Simulation summary

transition-state theory on HSE06-D3(BJ)//r²SCAN+rVV10 predicts that the reaction AlCl3(g) → AlCl2* + Cl* (dissociative adsorption) at the two atoms of one dimer (bare Si and bare Si) on otherwise hydrogen-terminated Si(001)-2×1 surface (2.36 nm² supercell) (remark: r2SCAN+rVV10 missed its lab check on barriers; the saddle may be that of another motion) has a log_10 k(400 °C) for barrier crossing by the adsorbed reactant (k in s⁻¹) of 11.4, a log_10 k(600 °C) for barrier crossing by the adsorbed reactant (k in s⁻¹) of 11.6, a log_10 k(800 °C) for barrier crossing by the adsorbed reactant (k in s⁻¹) of 11.8 and a log_10 k(1000 °C) for barrier crossing by the adsorbed reactant (k in s⁻¹) of 11.9.